Calculations on a Zr atom (bonded to 5 O at 1.94 to 2.16 Å; 2.0 Å from the defect's centre; 1.3 Å into the amorphous Hf0.5Zr0.5O2 from the interface) at an O vacancy (charge +2; 0.3 Å into the amorphous Hf0.5Zr0.5O2 from the interface) in a stack of amorphous Hf0.5Zr0.5O2 on amorphous SiO2 with HSE (remark: one small model of the interface; includes a wider rearrangement of the stack; atoms move off their sites) yield a Zr IAO charge (ground state) of 1.62 e.